DFT results

## Hf6NiGa2 (P-62m)
PET-OMat-S (machine-learned potential) results
remark: without LO-TO splitting
top zone-centre optical mode: 215 cm⁻¹

## tetragonal LaAu₄Ge₃ (P4/mmm, tetragonal)
PET-OMat-S (machine-learned potential) results
remark: without LO-TO splitting
top zone-centre optical mode: 234 cm⁻¹

## Nb3TaCo4 (P4/mmm)
MACE-MPA-0 (machine-learned potential) results
remark: doubtful: it relaxed to a cell whose proportions differ from the given one's by over 8%; without LO-TO splitting
top zone-centre optical mode: 209 cm⁻¹

## monoclinic Zr₂Se₅S (Pm, monoclinic)
GFN1-xTB (tight binding) results
remark: without LO-TO splitting
top zone-centre optical mode: 361 cm⁻¹

## monoclinic MnIrO₄ (P2₁, monoclinic)
r2SCAN+D3(BJ) results
remark: doubtful; without LO-TO splitting
top zone-centre optical mode: 584 cm⁻¹

## orthorhombic MgMoMn₂B₄ (Pmmm, orthorhombic)
SevenNet-l3i5 (machine-learned potential) results
remark: without LO-TO splitting
top zone-centre optical mode: 787 cm⁻¹

## M-carbon (C)
PET-OMat-S (machine-learned potential) results
remark: without LO-TO splitting
top zone-centre optical mode: 1367 cm⁻¹
expt.: C (diamond, Fd-3m): highest zone-centre phonon 1332 cm⁻¹ (single crystal, Raman)

## tetragonal Cd₂Sn₂SeS₃ (I4/mmm, tetragonal)
PET-MAD-S 1.6 (machine-learned potential) results
remark: without LO-TO splitting
top zone-centre optical mode: 222 cm⁻¹

## tetragonal Ge₂SnSiP₄ (I4̄, tetragonal)
PET-OMAD-S (machine-learned potential) results
remark: without LO-TO splitting
top zone-centre optical mode: 445 cm⁻¹

## KIF6 (R-3m)
PET-MAD-S 1.6 (machine-learned potential) results
remark: without LO-TO splitting
top zone-centre optical mode: 586 cm⁻¹

## tetragonal InBi (indium bismuthide) (P4/nmm, tetragonal), +4.5% (100) biaxial strain
MACE-MPA-0 (machine-learned potential) results
remark: without LO-TO splitting
top zone-centre optical mode: 114 cm⁻¹

## orthorhombic WMo₃S₆Se₂ (Imm2, orthorhombic)
SevenNet-0+D3(BJ) (machine-learned potential) results
remark: without LO-TO splitting
top zone-centre optical mode: 429 cm⁻¹

## rhombohedral B₅N₂P₂Sb (R3m, rhombohedral)
SevenNet-0 (machine-learned potential) results
remark: doubtful: it relaxed to a cell whose proportions differ from the given one's by over 8%; without LO-TO splitting
top zone-centre optical mode: 1362 cm⁻¹

## tetragonal HfSiSe (hafnium silicon selenide) (P4/nmm, tetragonal)
LDA results
remark: without LO-TO splitting
top zone-centre optical mode: 339 cm⁻¹

## orthorhombic GeCSn₆ (Cmm2, orthorhombic)
PET-MAD-S 1.6 (machine-learned potential) results
remark: without LO-TO splitting
top zone-centre optical mode: 533 cm⁻¹

## cubic TiIr₇ (Fm3̄m, cubic)
GFN1-xTB (tight binding) results
remark: without LO-TO splitting
top zone-centre optical mode: 173 cm⁻¹

## Ta2CrMn (Fm-3m)
SevenNet-l3i5 (machine-learned potential) results
remark: without LO-TO splitting
top zone-centre optical mode: 223 cm⁻¹

## Ca2Hg3Cu2 (C2/m)
PET-OMat-S (machine-learned potential) results
remark: without LO-TO splitting
top zone-centre optical mode: 167 cm⁻¹

## monoclinic Co₃PdNi₂ (P2/m, monoclinic)
PET-OMat-S (machine-learned potential) results
remark: without LO-TO splitting
top zone-centre optical mode: 274 cm⁻¹

## trigonal AlB₅N₆ (P3m1, trigonal), 6 GPa
PBEsol results
remark: without LO-TO splitting
top zone-centre optical mode: 1264 cm⁻¹

## tetragonal HfAg₈ (I4/mmm, tetragonal)
SevenNet-0 (machine-learned potential) results
remark: without LO-TO splitting
top zone-centre optical mode: 139 cm⁻¹

## Ga2Al4P5As (P3m1)
PET-OMAD-S (machine-learned potential) results
remark: without LO-TO splitting
top zone-centre optical mode: 458 cm⁻¹

## monoclinic PdNi₇Si₈ (Cm, monoclinic)
MACE-MPA-0 (machine-learned potential) results
remark: without LO-TO splitting
top zone-centre optical mode: 374 cm⁻¹

## tetragonal Mo₈Co (I4/mmm, tetragonal)
SevenNet-0 (machine-learned potential) results
remark: without LO-TO splitting
top zone-centre optical mode: 197 cm⁻¹